Crystal, Symmetry, Method, Result
CuZr, Pm-3m, r2SCAN, density of states within about 0.2 eV of the Fermi energy 1.406 states/eV per atom; average Fermi velocity 2.828 10⁵ m/s
rhombohedral Nb5W2 intermetallic, R-3m, PET-MAD-S 1.6 (machine-learned potential), mean atomic volume 17.5 Å³ per atom